DFT results

| Formula | Space group | Functional | Remark | Formation energy [eV per atom] |
|---|---|---|---|---|
| tetragonal AuAlS2 | I-42d, no. 122 | DFT-LDA | - | -0.7 |
| cubic Tl3NbSe4 | I-43m, no. 217 | PET-OMat-S (machine-learned potential) | - | -0.6 |
| tetragonal MoRuAg | I4mm, no. 107 | r2SCAN meta-GGA | - | 0.4 |
| PdCu2Sn2 | P-6m2 | SOGGA | - | -0.2 |
| BaCaIr2Ge6 | Amm2 | MACE-MPA-0 (machine-learned potential) | - | -0.5 |
| tetragonal ordered Hf0.5Zr0.5In0.5Ga0.5 | P4mm, no. 99 | DFT (PBEsol) | - | -0.4 |
| LiSr2O6I | R-3 | DFT (PBEsol) | - | -2.0 |
| orthorhombic AgSi2P3 | Imm2, no. 44 | DFT (PBEsol) | - | -0.1 |
| tetragonal Au2AgPdIn2 | P-4m2, no. 115 | PET-OMat-S (machine-learned potential) | - | -0.1 |
| monoclinic ordered Sc0.25In0.25Al0.25Ga0.25N | Cm, no. 8 | r2SCAN meta-GGA | - | -0.8 |
| triclinic VCr3SeS5 | P1, no. 1 | MACE-MPA-0 (machine-learned potential) | not the ground state | -0.7 |
| rhombohedral GaAlNAs | R3m, no. 160 | rVV10 | doubtful: it includes the strain energy of another functional's geometry | -0.3 |
| rhombohedral Ta2VC2 | R-3m, no. 166 | PET-OMat-S (machine-learned potential) | - | -0.6 |
| ZrTi3N2S2 | P3m1 | HSE06 hybrid DFT | - | -1.7 |
| monoclinic Mg2ZnSSeTe | C2, no. 5 | mBEEF | doubtful: it includes the strain energy of another functional's geometry | -1.1 |
| cubic SrGeCl6 | Fm-3m, no. 225 | HSE06 hybrid DFT | - | -1.4 |